Relaxed structures from a DFT study of an ordered monolayer of the carboxylic acid C7H5F9O2 (R-COOH → RCOO* + H*, R = 1H,1H,2H,2H-perfluorohexyl, H* on a surface anion) on bare anatase TiO2(101)

They can include metastable forms, forms that only their symmetry keeps from distorting, and reference structures, such as a clean host or a free molecule. Many lattices were held, and may come from another functional. Learned potentials proposed many of the starting structures, and made any amorphous part.

A slab (14 C, 18 F, 10 H, 52 O and 24 Ti atoms), relaxed in rev-vdW-DF2 with the first 18 atoms held:
118
Lattice="-5.6626 -5.1237 0 5.6626 -5.1237 0 0 0 42" pbc="T T F"
O -0.002 -8.722 1
O -1.889 -3.598 1
O 1.886 -3.598 1
O -1.889 -6.62 1.66
O 1.886 -6.62 1.66
O -0.002 -1.496 1.66
Ti -0.001 -7.128 1.878
Ti -1.889 -2.004 1.878
Ti 1.886 -2.004 1.878
Ti -0.002 -9.903 2.408
O -3.777 -5.164 2.402
O -0.002 -5.164 2.402
O 3.773 -5.164 2.402
Ti -1.89 -4.779 2.408
Ti 1.885 -4.779 2.408
O -0.001 -8.077 3.378
O -1.889 -2.953 3.378
O 1.886 -2.953 3.378
O -1.893 -5.213 4.481
O 1.885 -5.21 4.484
O -0.001 -0.089 4.482
Ti -0.006 -8.59 5.321
Ti -1.89 -3.463 5.32
Ti 1.884 -3.476 5.325
O -1.893 -8.173 5.393
O 1.884 -8.178 5.401
O -0.003 -3.049 5.394
O -3.779 -6.677 5.99
O -0.006 -6.68 5.981
O 3.773 -6.68 5.981
Ti -1.893 -6.309 6.066
Ti 1.883 -6.315 6.083
Ti -0.001 -1.186 6.072
O -0.018 -9.613 6.887
O -1.879 -4.489 6.884
O 1.883 -4.483 6.896
O 1.882 -6.691 8.027
O -1.896 -6.687 8.055
O -0.003 -1.564 8.056
Ti -0.006 -10 8.816
Ti -1.894 -4.87 8.81
Ti 1.88 -4.899 8.827
O -3.781 -4.501 8.908
O 0 -4.479 8.947
O 3.762 -4.479 8.948
O -0.005 -8.128 9.513
O -1.895 -3.004 9.51
O 1.881 -3.015 9.607
Ti 1.881 -7.771 9.663
Ti -1.895 -7.745 9.66
Ti -0.005 -2.621 9.669
O 1.879 -5.973 10.389
O -1.909 -5.889 10.431
O 0.008 -0.771 10.433
O 1.883 -8.168 11.602
O -1.777 -8.052 11.611
O -0.132 -2.937 11.616
Ti 1.87 -6.33 12.342
Ti -1.918 -6.189 12.338
Ti 0.017 -1.073 12.355
O -3.779 -5.868 12.486
O -0.015 -5.885 12.498
O 3.767 -5.896 12.503
O 1.876 -4.334 12.666
Ti 3.704 -4.031 13.137
O -0.038 -9.543 13.231
Ti 0.048 -4.013 13.164
O -1.868 -4.419 13.258
Ti -3.787 -3.91 13.369
O 1.864 -7.314 13.935
O -1.941 -7.354 13.978
O 0.078 -2.214 13.98
H -2.571 -7.199 14.731
H 0.707 -1.967 14.745
O 0.741 -4.578 15.005
O 3.017 -4.558 14.994
O -3.779 -4.613 15.258
C 1.884 -4.83 15.521
O 1.814 -1.654 15.864
C -3.545 -5.565 16.085
H 1.256 -6.392 16.789
H 3.735 -6.62 16.876
C 1.871 -5.48 16.874
H -1.956 -4.591 17.085
H 3.921 -4.912 17.335
C 3.262 -5.789 17.425
C -2.846 -5.181 17.368
H 1.321 -4.8 17.546
H -1.827 -7.084 17.694
H -3.506 -4.484 17.914
C -2.462 -6.374 18.248
H -3.356 -6.919 18.588
C 3.146 -6.147 18.89
F 2.307 -7.237 19.047
F -0.677 -2.507 18.989
F -0.537 -5.241 19.06
F -0.275 -0.356 19.324
C -1.695 -5.892 19.464
F 2.583 -5.091 19.579
C -1.167 -1.37 19.582
F -0.432 -7.869 19.733
F -2.451 -4.977 20.162
C -1.25 -7.022 20.441
F -2.361 -7.724 20.82
C -1.238 -1.577 21.132
F 0.503 -3.227 21.302
F 0.688 -5.986 21.359
F -2.193 -2.507 21.42
F 1.062 -1.126 21.628
C -0.489 -6.565 21.728
F 4.077 -5.517 21.715
C 0.088 -2.045 21.808
F 0.608 -8.658 22.161
F -1.248 -5.649 22.401
C -0.134 -7.694 22.748
F -0.13 -2.194 23.133
F -1.247 -8.248 23.275
F 0.59 -7.146 23.752

A slab (14 C, 18 F, 10 H, 52 O and 24 Ti atoms), relaxed in rev-vdW-DF2 with the first 18 atoms held:
118
Lattice="-9.4376 5.1237 0 -1.8875 -5.1237 0 0 0 42" pbc="T T F"
O -1.889 -3.598 1
O -7.552 1.525 1
O -3.777 1.525 1
O -7.552 -1.496 1.66
O -3.777 -1.496 1.66
O -9.44 3.627 1.66
Ti -5.664 -2.004 1.878
Ti -1.889 -2.004 1.878
Ti -7.551 3.12 1.878
Ti -1.89 -4.779 2.408
O -9.439 -0.04 2.402
O -5.664 -0.04 2.402
O -1.889 -0.04 2.402
Ti -7.552 0.345 2.408
Ti -3.777 0.345 2.408
O -5.664 -2.953 3.378
O -1.889 -2.953 3.378
O -7.552 2.171 3.378
O -7.55 -0.091 4.487
O -3.781 -0.09 4.487
O -9.439 5.037 4.475
Ti -1.892 -3.471 5.322
Ti -7.552 1.652 5.323
Ti -3.78 1.656 5.323
O -3.781 -3.052 5.399
O -9.439 2.069 5.392
O -5.665 2.073 5.395
O -5.665 -1.559 5.994
O -1.894 -1.556 5.976
O -7.55 3.567 5.985
Ti -7.554 -1.189 6.081
Ti -3.778 -1.188 6.077
Ti -9.441 3.934 6.064
O -1.896 -4.489 6.883
O -7.541 0.632 6.893
O -3.785 0.637 6.894
O -9.45 3.547 8.013
O -7.547 -1.572 8.063
O -3.776 -1.56 8.061
Ti -1.892 -4.896 8.82
Ti -7.551 0.234 8.82
Ti -3.781 0.248 8.82
O -9.441 0.614 8.917
O -1.897 0.648 8.933
O -5.663 0.631 8.956
O -7.548 2.114 9.51
O -5.673 -3.006 9.566
O -1.894 -3.024 9.552
Ti -9.442 2.484 9.628
Ti -3.776 -2.634 9.671
Ti -5.67 2.49 9.689
O -7.546 -0.796 10.444
O -3.775 -0.778 10.441
O -9.459 4.291 10.376
O -9.369 2.111 11.549
O -3.814 -2.95 11.614
O -5.716 2.14 11.662
Ti -3.802 -1.092 12.343
Ti -9.407 3.923 12.338
Ti -7.596 -1.089 12.362
O -9.431 -0.816 12.503
O -1.901 -0.783 12.497
O -5.669 -0.685 12.472
O -1.881 -4.355 12.722
Ti -3.679 -4.063 13.168
O -7.593 0.706 13.244
O -3.754 0.683 13.246
Ti -9.481 1.203 13.24
Ti -5.663 1.117 13.281
O -9.462 2.894 13.904
O -3.863 -2.255 13.979
O -5.534 2.943 14.004
H -4.462 -2.074 14.753
H -6.8 -1.93 14.773
O -10.209 0.523 15.048
O -1.161 0.513 15.041
O -5.688 0.555 15.206
C -1.905 -4.886 15.557
O -5.684 -1.586 15.892
C -5.438 -0.354 16.075
H -9.866 3.622 16.663
C -9.477 4.634 16.878
H -7.412 3.92 17.009
H -3.958 0.766 17.091
C -4.811 0.121 17.363
H -0.786 0.001 17.522
C -9.997 -0.553 17.563
H -9.546 0.449 17.618
H -3.676 -1.692 17.802
H -5.541 0.787 17.856
C -4.391 -1.014 18.295
H -5.262 -1.615 18.599
F -8.797 2.77 18.961
C -8.259 4.048 18.976
F -2.595 0.264 19.195
F -6.178 2.936 19.322
C -3.738 -0.448 19.538
F -8.106 0.016 19.553
F -9.138 4.845 19.68
C -8.816 -1.134 19.793
F -2.385 -2.335 19.978
F -4.589 0.445 20.149
C -3.325 -1.533 20.578
F -4.431 -2.297 20.847
C -7.108 3.847 21.34
F -8.002 2.845 21.594
F -1.624 -0.287 21.691
F -6.727 -0.69 21.841
F -9.487 -0.103 21.828
C -2.751 -1.016 21.936
F -5.355 2.294 21.886
C -7.694 -1.587 22.146
F -1.471 -2.988 22.455
F -3.676 -0.215 22.541
C -2.373 -2.126 22.97
F -3.468 -2.815 23.36
F -7.969 -1.496 23.466
F -1.829 -1.53 24.056

A slab (14 C, 18 F, 10 H, 52 O and 24 Ti atoms), relaxed in rev-vdW-DF2 with the first 18 atoms held:
118
Lattice="-5.6626 -5.1237 0 5.6626 -5.1237 0 0 0 42" pbc="T T F"
O -0.002 -8.722 1
O -1.889 -3.598 1
O 1.886 -3.598 1
O -1.889 -6.62 1.66
O 1.886 -6.62 1.66
O -0.002 -1.496 1.66
Ti -0.001 -7.128 1.878
Ti -1.889 -2.004 1.878
Ti 1.886 -2.004 1.878
Ti -0.002 -9.903 2.408
O -3.777 -5.164 2.402
O -0.002 -5.164 2.402
O 3.773 -5.164 2.402
Ti -1.89 -4.779 2.408
Ti 1.885 -4.779 2.408
O -0.001 -8.077 3.378
O -1.889 -2.953 3.378
O 1.886 -2.953 3.378
O -1.891 -5.213 4.483
O 1.886 -5.207 4.472
O -0.001 -0.09 4.485
Ti -0.005 -8.603 5.327
Ti -1.89 -3.477 5.331
Ti 1.884 -3.445 5.323
O -1.89 -8.176 5.397
O 1.884 -8.176 5.395
O -0.004 -3.051 5.399
O -3.778 -6.679 5.984
O -0.003 -6.677 5.978
O 3.771 -6.678 5.981
Ti 1.883 -6.302 6.028
Ti -1.883 -6.307 6.076
Ti -0.01 -1.186 6.085
O -0.011 -9.618 6.895
O -1.886 -4.497 6.895
O 1.879 -4.485 6.885
O -1.892 -6.708 8.046
O 1.884 -6.685 8.009
O 0.004 -1.581 8.052
Ti -0.012 -10.049 8.841
Ti -1.888 -4.92 8.85
Ti 1.88 -4.853 8.809
O -3.781 -4.509 8.918
O -0.006 -4.506 8.946
O 3.768 -4.506 8.936
O -0.001 -8.142 9.52
Ti 1.881 -7.754 9.535
O -1.894 -3.018 9.512
O 1.883 -3.026 9.566
Ti -1.878 -7.758 9.667
Ti -0.019 -2.642 9.7
O -1.905 -5.958 10.435
O 1.869 -5.953 10.402
O -0.015 -0.824 10.439
O 1.909 -8.153 11.518
O -1.829 -8.181 11.611
O -0.052 -3.038 11.618
Ti 1.86 -6.201 12.311
Ti -1.897 -6.351 12.439
O -3.795 -5.907 12.434
Ti -0.05 -1.21 12.423
O 3.756 -5.951 12.471
O -0.027 -5.922 12.468
Ti -3.789 -4.017 12.986
O 1.886 -4.425 13.055
O 0.013 -9.6 13.261
O -1.94 -4.469 13.277
Ti -0.031 -4.002 13.313
Ti 3.781 -3.979 13.272
O 1.795 -7.454 13.954
O -1.954 -7.415 13.961
O -0.046 -2.267 13.991
H 1.175 -7.203 14.743
O 0.145 -4.788 15.089
O 3.652 -4.849 15.183
H -0.87 -1.874 15.219
C -0.369 -5.749 15.805
H -2.29 -4.888 15.773
O 0.167 -6.872 15.909
C 3.603 -5.696 16.102
O -1.433 -1.718 16.081
H -2.724 -7.237 16.527
C -1.632 -5.358 16.522
H 1.957 -4.785 17.039
C -2.33 -6.499 17.246
F -4.431 -5.362 17.249
H -1.353 -4.551 17.222
C 2.815 -5.397 17.349
H 1.763 -7.298 17.541
H -1.628 -7.014 17.917
H 3.459 -4.741 17.964
C -3.47 -5.945 18.069
F 0.791 -2.721 18.094
C 2.372 -6.623 18.161
H 3.233 -7.187 18.545
F 0.456 -5.409 18.874
F -3.016 -4.943 18.905
C 1.485 -1.896 18.946
C 1.528 -6.166 19.335
F 0.184 -8.114 19.358
F -0.455 -0.618 19.429
F 2.452 -2.638 19.574
C 0.509 -1.375 20.042
F -0.965 -3.276 20.087
C 0.922 -7.311 20.199
F 2.264 -5.355 20.17
F 1.952 -8.045 20.714
F -1.08 -6.196 20.895
F -4.471 -5.725 20.93
C -0.227 -2.467 20.883
C -0.002 -6.881 21.385
F -1.285 -8.919 21.508
F 0.654 -3.214 21.577
F -1.056 -1.848 21.753
F 0.697 -6.065 22.226
C -0.57 -8.05 22.258
F 0.422 -8.72 22.882
F -1.389 -7.52 23.196

A slab (14 C, 18 F, 10 H, 52 O and 24 Ti atoms), relaxed in rev-vdW-DF2 with the first 18 atoms held:
118
Lattice="-9.4376 5.1237 0 -1.8875 -5.1237 0 0 0 42" pbc="T T F"
O -1.889 -3.598 1
O -7.552 1.525 1
O -3.777 1.525 1
O -7.552 -1.496 1.66
O -3.777 -1.496 1.66
O -9.44 3.627 1.66
Ti -5.664 -2.004 1.878
Ti -1.889 -2.004 1.878
Ti -7.551 3.12 1.878
Ti -1.89 -4.779 2.408
O -9.439 -0.04 2.402
O -5.664 -0.04 2.402
O -1.889 -0.04 2.402
Ti -7.552 0.345 2.408
Ti -3.777 0.345 2.408
O -5.664 -2.953 3.378
O -1.889 -2.953 3.378
O -7.552 2.171 3.378
O -7.556 -0.09 4.485
O -3.776 -0.088 4.477
O -9.439 5.032 4.486
Ti -1.89 -3.469 5.321
Ti -3.779 1.65 5.322
Ti -7.553 1.655 5.322
O -3.776 -3.056 5.394
O -9.44 2.072 5.395
O -5.668 2.071 5.399
O -5.669 -1.556 5.977
O -1.888 -1.558 5.987
O -7.553 3.564 5.993
Ti -7.552 -1.188 6.076
Ti -3.78 -1.191 6.07
Ti -9.441 3.934 6.076
O -1.881 -4.493 6.893
O -7.561 0.637 6.892
O -3.781 0.634 6.885
O -3.787 -1.578 8.017
O -7.549 -1.56 8.057
O -9.433 3.552 8.063
Ti -1.89 -4.888 8.815
Ti -7.554 0.247 8.821
Ti -3.78 0.222 8.822
O -5.671 0.648 8.93
O -1.89 0.607 8.926
O -9.439 0.633 8.953
O -1.885 -3.01 9.508
O -5.667 -3.026 9.553
Ti -3.781 -2.644 9.64
O -7.56 2.116 9.571
Ti -9.445 2.488 9.68
Ti -5.662 2.493 9.667
O -7.555 -0.777 10.433
O -3.801 -0.837 10.381
O -9.428 4.326 10.447
O -3.695 -3.018 11.559
O -5.684 2.18 11.603
O -9.507 2.134 11.662
Ti -3.746 -1.2 12.343
Ti -7.547 -1.081 12.349
Ti -9.487 4.018 12.35
O -5.669 -0.773 12.498
O -1.881 -0.818 12.503
O -9.453 -0.702 12.485
O -3.767 0.769 12.729
O -7.525 0.704 13.202
Ti -5.58 1.102 13.168
O -1.933 -4.441 13.283
Ti -3.834 -3.927 13.258
Ti -9.461 1.083 13.263
O -3.813 -2.232 13.911
O -9.35 2.912 14.007
O -5.757 2.902 13.965
H -6.373 3.175 14.739
H -8.722 3.064 14.763
O -4.943 0.559 15.021
O -2.67 0.498 15.065
O -9.415 0.579 15.231
C -3.822 0.202 15.532
O -7.435 3.533 15.833
C -9.65 -0.382 16.045
H -5.805 -1.592 16.526
H -3.287 -1.545 16.574
C -3.861 -0.626 16.787
H -1.724 -4.417 17.079
C -5.281 -0.951 17.255
C -10.374 -0.024 17.323
H -5.869 -0.029 17.375
H -9.8 3.362 17.421
H -3.301 -0.078 17.563
H -9.648 0.502 17.97
C -9.052 3.876 18.047
H -8.25 3.157 18.27
F -4.578 -2.885 18.435
F -5.335 2.191 18.475
C -5.221 -1.667 18.585
F -1.318 0.039 19.094
C -6.609 -1.963 19.235
F -7.388 -0.834 19.162
C -9.712 4.291 19.346
F -1.86 -2.571 19.419
F -4.484 -0.93 19.488
F -10.688 -0.168 20.137
C -0.85 -2.02 20.168
F -9.292 2.171 20.306
C -6.56 -2.436 20.727
F -6.666 1.344 20.657
F -3.87 1.588 20.802
C -6.045 2.313 21.367
F -6.85 3.397 21.43
F -6.035 -1.444 21.503
F -2.409 -0.771 21.465
C -1.406 -1.686 21.589
F -3.007 -3.465 21.738
C -1.981 -2.889 22.398
F -9.839 3.963 22.35
F -10.459 1.316 22.638
F -5.83 1.858 22.62
F -2.44 -2.427 23.584

A slab (7 C, 9 F, 5 H, 34 O and 16 Ti atoms), relaxed in rev-vdW-DF2 with the first 12 atoms held:
71
Lattice="1.8875 5.1237 0 -7.5501 0 0 0 0 42" pbc="T T F"
O -3.777 1.525 1
O -0.002 1.525 1
O -5.664 3.627 1.66
O -1.889 3.627 1.66
Ti -3.776 3.12 1.878
Ti -0.001 3.12 1.878
Ti -3.777 0.345 2.408
Ti -0.002 0.345 2.408
O -3.777 5.083 2.402
O -0.002 5.083 2.402
O -3.776 2.171 3.378
O -0.001 2.171 3.378
O -5.659 5.037 4.478
O -1.893 5.033 4.485
Ti -3.776 1.656 5.322
Ti -0.002 1.653 5.324
O -5.663 2.071 5.393
O -1.89 2.07 5.398
O -3.774 3.564 5.996
O -0.004 3.569 5.973
Ti -5.665 3.935 6.069
Ti -1.887 3.936 6.075
O -3.775 0.63 6.89
O -0.006 0.636 6.889
O -5.691 3.545 8.021
O -1.862 3.559 8.067
Ti -3.773 0.244 8.816
Ti -0.008 0.226 8.826
O -5.667 0.612 8.926
O -1.889 0.648 8.942
O -3.772 2.128 9.486
O -0.008 2.088 9.602
Ti -5.667 2.48 9.633
Ti -1.892 2.496 9.683
O -5.694 4.284 10.384
O -1.863 4.349 10.451
O -5.541 2.108 11.561
O -2.012 2.174 11.652
Ti -5.621 3.94 12.34
Ti -1.92 4.047 12.358
O -3.767 4.348 12.487
O -0.001 4.359 12.514
O 0.012 0.79 12.734
Ti -1.797 1.064 13.186
Ti -5.677 1.2 13.235
O -3.777 0.659 13.329
O -5.684 2.898 13.907
O -1.881 2.888 14.021
H -1.416 3.138 14.84
O -6.404 0.47 15.047
O -1.128 0.523 15.049
C 0.009 0.137 15.513
H -4.404 2.804 15.99
H 0.904 3.815 16.707
C -5.704 4.38 16.737
C -4.494 3.455 16.874
H -3.569 4.044 16.964
F -3.488 0.636 17.401
H 1.789 5.058 17.607
F -5.776 1.802 18.03
C -4.637 2.593 18.109
F -2.266 2.328 18.154
C -3.431 1.629 18.351
F -0.348 4.051 19.119
F -4.787 3.385 19.231
F -0.987 0.592 19.84
C -3.358 0.963 19.764
F -4.521 0.279 19.982
C -0.29 5.087 19.988
F -3.218 1.931 20.715
F -0.368 4.598 21.242

A slab (7 C, 9 F, 5 H, 34 O and 16 Ti atoms), relaxed in rev-vdW-DF2 with the first 12 atoms held:
71
Lattice="1.8875 5.1237 0 -7.5501 0 0 0 0 42" pbc="T T F"
O -3.777 1.525 1
O -0.002 1.525 1
O -5.664 3.627 1.66
O -1.889 3.627 1.66
Ti -3.776 3.12 1.878
Ti -0.001 3.12 1.878
Ti -3.777 0.345 2.408
Ti -0.002 0.345 2.408
O -3.777 5.083 2.402
O -0.002 5.083 2.402
O -3.776 2.171 3.378
O -0.001 2.171 3.378
O -5.665 5.031 4.48
O -1.886 5.035 4.47
Ti -0.002 1.645 5.333
Ti -3.779 1.665 5.334
O -5.668 2.066 5.396
O -1.889 2.067 5.394
O -3.778 3.564 5.972
O -0.003 3.566 5.982
Ti -1.886 3.948 6.03
Ti -5.669 3.939 6.064
O -3.788 0.623 6.886
O -0.002 0.615 6.893
O -5.659 3.52 8.039
O -1.902 3.536 8.008
Ti -3.792 0.215 8.847
Ti -0.007 0.179 8.853
O -5.675 0.581 8.946
O -1.897 0.593 8.912
O -3.787 2.076 9.534
O -0.007 2.081 9.504
Ti -1.888 2.481 9.545
Ti -5.681 2.469 9.648
O -5.695 4.253 10.436
O -1.895 4.256 10.415
O -1.857 2.036 11.503
O -5.699 2.008 11.6
Ti -1.931 3.913 12.41
O -3.802 4.261 12.442
Ti -5.684 3.847 12.452
O -0.023 4.253 12.471
Ti -1.891 1.089 13.003
O -3.77 0.6 13.182
Ti -5.695 1.087 13.236
O -0.045 0.586 13.274
O -1.974 2.713 13.92
O -5.69 2.765 13.966
O -5.609 0.172 15.129
H -2.885 3.054 15.118
O -3.539 3.194 15.915
C -4.067 4.386 15.912
H 0.063 1.536 16.305
H 1.478 4.198 16.471
C -5.152 4.617 16.922
C 0.336 0.985 17.219
F -1.192 3.383 17.485
H -6.275 1.416 17.6
F -1.948 0.706 17.777
H -4.944 4.03 17.827
C -0.745 1.194 18.254
C -0.959 2.684 18.641
F -4.591 0.054 18.864
F -3.298 2.519 19.134
F 0.211 3.137 19.196
F -0.447 0.507 19.414
C -2.117 2.986 19.646
C -2.36 4.488 19.982
F -1.269 5.049 20.534
F -1.855 2.356 20.826
F -3.385 4.574 20.86

A slab (7 C, 9 F, 5 H, 34 O and 16 Ti atoms), relaxed in rev-vdW-DF2 with the first 12 atoms held:
71
Lattice="1.8875 5.1237 0 -7.5501 0 0 0 0 42" pbc="T T F"
O -3.777 1.525 1
O -0.002 1.525 1
O -5.664 3.627 1.66
O -1.889 3.627 1.66
Ti -3.776 3.12 1.878
Ti -0.001 3.12 1.878
Ti -3.777 0.345 2.408
Ti -0.002 0.345 2.408
O -3.777 5.083 2.402
O -0.002 5.083 2.402
O -3.776 2.171 3.378
O -0.001 2.171 3.378
O -5.661 5.036 4.478
O -1.891 5.032 4.486
Ti -3.773 1.647 5.334
Ti -0.008 1.663 5.313
O -5.665 2.074 5.39
O -1.89 2.068 5.401
O -3.775 3.564 6
O -0.004 3.569 5.973
Ti -5.662 3.928 6.059
Ti -1.89 3.946 6.083
O -3.784 0.627 6.894
O -0.003 0.637 6.885
O -5.69 3.547 8.026
O -1.858 3.553 8.063
Ti -0.023 0.255 8.786
Ti -3.768 0.21 8.865
O -5.672 0.617 8.932
O -1.89 0.634 8.941
O -3.774 2.122 9.485
O -0.006 2.088 9.606
Ti -5.651 2.464 9.617
Ti -1.895 2.512 9.694
O -5.691 4.295 10.374
O -1.901 4.324 10.458
O -5.515 2.143 11.598
O -2.026 2.129 11.624
Ti -5.718 4.049 12.242
Ti -1.905 3.923 12.503
O -0.027 4.32 12.497
O -3.799 4.352 12.553
O -0.017 0.804 12.707
Ti -5.695 1.09 13.151
O -3.793 0.678 13.347
Ti -1.892 1.159 13.255
O -1.853 2.839 13.998
O -5.79 2.942 13.967
H 0.955 3.077 14.509
O -1.107 0.419 15.036
O -6.388 0.591 15.031
C 0.051 0.196 15.529
H -4.239 2.964 16.083
C -5.557 4.545 16.823
C -4.316 3.653 16.94
H 1.059 3.972 16.924
H -3.401 4.263 16.962
F -3.165 0.913 17.55
H -7.443 0.168 17.636
F -5.501 1.998 18.183
F -2.016 2.683 18.237
C -4.394 2.836 18.211
C -3.144 1.937 18.467
F -4.554 3.663 19.306
F -0.088 4.356 19.34
F -0.665 0.926 19.857
C -3.032 1.326 19.902
C -1.851 0.327 20.125
F -4.189 0.659 20.19
F -2.855 2.333 20.805
F 0.034 5.054 21.415

A slab (14 C, 18 F, 10 H, 84 O and 40 Ti atoms), relaxed in rev-vdW-DF2 with the first 30 atoms held:
166
Lattice="-7.5501 -10.2475 0 5.6626 -5.1237 0 0 0 42" pbc="T T F"
O -1.89 -13.846 1
O -3.777 -8.722 1
O -0.002 -8.722 1
O -1.89 -3.598 1
O 1.886 -3.598 1
O -3.777 -11.744 1.66
O -0.002 -11.744 1.66
O -1.889 -6.62 1.66
O 1.886 -6.62 1.66
O -0.002 -1.496 1.66
Ti -1.889 -12.252 1.878
Ti -3.776 -7.128 1.878
Ti -0.001 -7.128 1.878
Ti 3.774 -7.128 1.878
Ti 1.886 -2.004 1.878
Ti -1.89 -15.026 2.408
O -5.664 -10.288 2.402
O -1.889 -10.288 2.402
Ti -3.777 -9.903 2.408
Ti -0.002 -9.903 2.408
O -3.777 -5.164 2.402
O -0.002 -5.164 2.402
O 3.773 -5.164 2.402
Ti -1.89 -4.779 2.408
Ti 1.885 -4.779 2.408
O -1.889 -13.2 3.378
O -3.776 -8.077 3.378
O -0.002 -8.077 3.378
O -1.889 -2.953 3.378
O 1.886 -2.953 3.378
O -3.774 -10.33 4.464
O -0.002 -10.336 4.485
O -1.885 -5.211 4.481
O 1.887 -5.217 4.485
O -0.005 -0.092 4.481
Ti -1.883 -13.726 5.334
Ti -3.779 -8.567 5.316
Ti 0.002 -8.604 5.335
Ti -1.888 -3.473 5.327
Ti 1.878 -3.472 5.324
O -3.778 -13.302 5.39
O -5.664 -8.177 5.399
O -1.887 -8.175 5.396
O 1.887 -8.176 5.397
O -0.003 -3.057 5.399
O -5.668 -11.804 5.969
O -1.888 -11.804 5.981
Ti -3.777 -11.435 6.018
O -3.778 -6.678 5.97
O 0.003 -6.68 5.994
O 3.774 -6.681 5.989
Ti -0.006 -11.427 6.089
Ti -1.881 -6.313 6.071
Ti 1.888 -6.314 6.074
Ti -0.003 -1.182 6.077
O -1.881 -14.749 6.89
O -3.782 -9.611 6.874
O 0.004 -9.618 6.896
O -1.891 -4.488 6.895
O 1.878 -4.497 6.893
O -3.787 -11.817 7.987
O -1.908 -6.702 8.021
O 0.022 -11.82 8.057
O 1.898 -6.702 8.066
O -0.005 -1.585 8.055
Ti -3.789 -9.976 8.782
Ti -1.888 -4.903 8.83
Ti 1.87 -4.898 8.821
Ti -1.873 -15.174 8.861
Ti 0 -10.045 8.867
O -5.663 -9.63 8.941
O -1.894 -9.642 8.919
O -0.008 -4.504 8.947
O 3.772 -4.519 8.906
O 1.892 -9.62 8.964
O -1.887 -13.258 9.477
Ti -3.774 -12.9 9.51
O 0.003 -8.135 9.492
O 1.888 -3.022 9.514
O -3.785 -8.158 9.565
Ti -1.879 -7.778 9.631
O -1.89 -3.03 9.613
Ti 1.883 -7.77 9.676
Ti -5.679 -7.745 9.701
Ti -0.004 -2.625 9.686
O -3.793 -11.101 10.364
O -1.893 -5.98 10.386
O 0.003 -0.814 10.449
O -0.02 -11.06 10.457
O 1.895 -5.918 10.453
O -3.715 -13.306 11.504
O -1.792 -8.171 11.555
O -5.772 -8.145 11.612
O 1.755 -8.102 11.65
O 0.102 -3.016 11.616
Ti -3.778 -11.302 12.241
Ti -1.871 -6.34 12.335
Ti 1.849 -6.256 12.353
Ti -0.053 -11.454 12.509
O -5.668 -11.069 12.55
O -3.79 -5.926 12.491
O 0.011 -5.933 12.509
O 3.777 -5.899 12.46
Ti 0.037 -1.233 12.49
O -1.927 -11.106 12.554
O -3.781 -9.469 12.725
O -1.888 -4.373 12.731
Ti 3.812 -4.033 12.984
Ti 1.94 -9.236 13.182
Ti -1.905 -9.076 13.243
Ti -0.044 -3.998 13.248
O -1.904 -14.7 13.324
O -0.018 -9.605 13.32
Ti -5.643 -9.095 13.257
O 1.901 -4.477 13.301
O -3.893 -12.555 13.946
O -1.899 -7.377 13.899
O 0.012 -12.546 13.993
O 1.932 -7.401 14.014
O -0.026 -2.308 13.989
H -4.716 -12.401 14.455
H 2.432 -7.177 14.82
O -3.041 -4.652 15.038
O -0.768 -4.735 15.043
O -4.918 -9.807 15.069
O -2.643 -9.709 15.076
C -1.912 -5.033 15.517
C -3.775 -9.947 15.622
F 3.489 -5.393 15.895
H -0.992 -7.672 16.131
F -1.976 -14.151 16.326
H -2.212 -11.815 16.352
F 2.843 -2.792 16.544
H 0.137 -6.416 16.69
H -2.957 -6.327 16.834
C -1.968 -5.851 16.785
C -0.841 -6.883 16.882
F 0.239 -1.48 16.945
C -3.743 -10.425 17.061
F -1.684 -2.544 17.069
C -2.851 -11.674 17.236
C 3.896 -5.302 17.21
C -2.834 -14.234 17.387
H -4.77 -10.594 17.41
F -0.303 -9.648 17.39
C -3.672 -12.921 17.468
C -0.971 -1.484 17.536
H -1.908 -5.133 17.623
H -3.322 -9.597 17.653
F 2.784 -5.287 17.996
H -2.186 -11.573 18.107
F 1.391 -8.393 18.093
C -0.801 -7.496 18.263
C 0.097 -8.766 18.363
F -2.085 -14.336 18.533
F -4.28 -12.884 18.706
F -2.075 -7.878 18.674
F -4.753 -6.483 18.859
F -0.816 -1.634 18.866
F -0.352 -6.576 19.189
C 0.07 -9.529 19.727
F -3.3 -5.134 19.822
C 1.09 -10.707 19.857
F -1.175 -10.074 19.903
F 0.319 -8.664 20.748
F 0.887 -11.33 21.037
